First-principles data

SiO2 (space group P42/mnm), rutile-type structure, in tension along [110], other stresses relaxed | r²SCAN (remark: past the first instability in r2SCAN) | elastic strain energy per atom under a tensile strain of 5%: 30.1 meV atom⁻¹ | elastic strain energy per atom under a tensile strain of 7.5%: 61.9 meV atom⁻¹ | elastic strain energy per atom under a tensile strain of 10%: 100.0 meV atom⁻¹ | elastic strain energy per atom under a tensile strain of 12.5%: 141.7 meV atom⁻¹ | elastic strain energy per atom under a tensile strain of 15%: 184.8 meV atom⁻¹ | elastic strain energy per atom under a tensile strain of 17.5%: 227.7 meV atom⁻¹
CuBe (space group Pm-3m, cubic), tensile loading in the [110] direction, uniaxial stress state | r²SCAN | elastic strain energy per atom under a tensile strain of 1%: 0.7 meV atom⁻¹ | elastic strain energy per atom under a tensile strain of 2.5%: 4.1 meV atom⁻¹ | elastic strain energy per atom under a tensile strain of 5%: 15.7 meV atom⁻¹
TaAl3 (tantalum trialuminide) (space group I4/mmm, tetragonal), D0₂₂-type, tensile strain along [111] with all other stress components relaxed | r²SCAN (remark: past the first instability in r2SCAN) | elastic strain energy per atom under a tensile strain of 15%: 205.2 meV atom⁻¹ | elastic strain energy per atom under a tensile strain of 17.5%: 256.8 meV atom⁻¹ | elastic strain energy per atom under a tensile strain of 20%: 308.4 meV atom⁻¹ | elastic strain energy per atom under a tensile strain of 22.5%: 360.4 meV atom⁻¹ | elastic strain energy per atom under a tensile strain of 25%: 412.6 meV atom⁻¹ | elastic strain energy per atom under a tensile strain of 27.5%: 464.0 meV atom⁻¹
Ru (ruthenium metal) (space group P63/mmc, hexagonal), ordered alloy with Te on 1 of 16 Ru sites, cell formula Ru15Te, SG P-6m2, charge 0, tensile axis [0001], other σ_ij = 0 | r²SCAN (remark: run without spin, though a magnetic state lies lower at the highest stress) | elastic strain energy per atom under a tensile strain of 1%: 2.0 meV atom⁻¹ | elastic strain energy per atom under a tensile strain of 2.5%: 12.3 meV atom⁻¹ | elastic strain energy per atom under a tensile strain of 5%: 46.5 meV atom⁻¹ | elastic strain energy per atom under a tensile strain of 7.5%: 98.1 meV atom⁻¹ | elastic strain energy per atom under a tensile strain of 8.8%: 128.7 meV atom⁻¹ | elastic strain energy per atom under a tensile strain of 10%: 161.7 meV atom⁻¹
CoSi2 (cobalt disilicide) (space group Fm-3m, cubic), CaF2-type, under pure shear stress on (111) along [1-10] | r²SCAN | deformation energy (1.4% strain in shear): 0.5 meV atom⁻¹ | deformation energy (3.5% strain in shear): 2.9 meV atom⁻¹ | deformation energy (7% strain in shear): 11.6 meV atom⁻¹ | deformation energy (10.5% strain in shear): 25.5 meV atom⁻¹
GaAs (gallium(III) arsenide) (space group F-43m, cubic), ordered alloy with Si on 1 of 8 Ga sites, neutral Ga7SiAs8 supercell, space group F-43m, (111)[11-2] shear, all other stress components relaxed | r²SCAN | deformation energy (42% strain in shear): 211.1 meV atom⁻¹ | deformation energy (43.8% strain in shear): 225.9 meV atom⁻¹ | deformation energy (44.6% strain in shear): 233.3 meV atom⁻¹
Ti2AlN (space group P63/mmc, hexagonal), MAX phase, [10-10] uniaxial tension, transverse stresses relaxed | r²SCAN | elastic strain energy per atom under a tensile strain of 15%: 184.9 meV atom⁻¹ | elastic strain energy per atom under a tensile strain of 17.5%: 232.6 meV atom⁻¹ | elastic strain energy per atom under a tensile strain of 20%: 281.3 meV atom⁻¹ | elastic strain energy per atom under a tensile strain of 22.5%: 330.0 meV atom⁻¹ | elastic strain energy per atom under a tensile strain of 25%: 378.5 meV atom⁻¹ | elastic strain energy per atom under a tensile strain of 27.5%: 426.1 meV atom⁻¹
InAs (indium(III) arsenide) (space group F-43m, cubic), sheared along [110] on (001), cell otherwise free to relax | r²SCAN | deformation energy (1.4% strain in shear): 0.7 meV atom⁻¹ | deformation energy (3.5% strain in shear): 4.1 meV atom⁻¹ | deformation energy (7% strain in shear): 16.6 meV atom⁻¹ | deformation energy (10.5% strain in shear): 37.1 meV atom⁻¹ | deformation energy (14% strain in shear): 65.1 meV atom⁻¹ | deformation energy (17.5% strain in shear): 99.8 meV atom⁻¹
WC (tungsten monocarbide) (space group P-6m2, hexagonal), WC-type, (0001)[2-1-10] shear, other stress components relaxed | r²SCAN | deformation energy (1.4% strain in shear): 2.0 meV atom⁻¹ | deformation energy (3.5% strain in shear): 12.6 meV atom⁻¹ | deformation energy (7% strain in shear): 49.6 meV atom⁻¹ | deformation energy (10.5% strain in shear): 109.1 meV atom⁻¹ | deformation energy (14% strain in shear): 187.7 meV atom⁻¹
BeO (beryllia) (space group P63mc, hexagonal), wurtzite, (0001)[2-1-10] shear, all other stress components relaxed | r²SCAN | deformation energy (21% strain in shear): 124.7 meV atom⁻¹ | deformation energy (24.5% strain in shear): 163.6 meV atom⁻¹ | deformation energy (28% strain in shear): 204.9 meV atom⁻¹ | deformation energy (31.5% strain in shear): 247.7 meV atom⁻¹ | deformation energy (35% strain in shear): 290.7 meV atom⁻¹ | deformation energy (38.5% strain in shear): 332.5 meV atom⁻¹
Cu (copper) (space group Fm-3m, cubic), ordered alloy with Os on 1 of 16 Cu sites, Cu15Os (neutral, Im-3m), loaded in tension along [110] with the transverse and shear stresses relaxed | r²SCAN (remark: run without spin, though a magnetic state lies lower at the highest stress) | elastic strain energy per atom under a tensile strain of 1%: 0.5 meV atom⁻¹ | elastic strain energy per atom under a tensile strain of 2.5%: 3.0 meV atom⁻¹ | elastic strain energy per atom under a tensile strain of 5%: 10.2 meV atom⁻¹ | elastic strain energy per atom under a tensile strain of 6.2%: 14.6 meV atom⁻¹ | elastic strain energy per atom under a tensile strain of 6.7%: 16.2 meV atom⁻¹ | elastic strain energy per atom under a tensile strain of 7.5%: 19.0 meV atom⁻¹
TaN (tantalum mononitride) (space group P-62m, hexagonal), ε phase, uniaxial tension along [0001], other stresses relaxed | r²SCAN (remark: past the first instability in r2SCAN) | elastic strain energy per atom under a tensile strain of 35%: 1298.6 meV atom⁻¹ | elastic strain energy per atom under a tensile strain of 37.5%: 1425.7 meV atom⁻¹ | elastic strain energy per atom under a tensile strain of 40%: 1550.4 meV atom⁻¹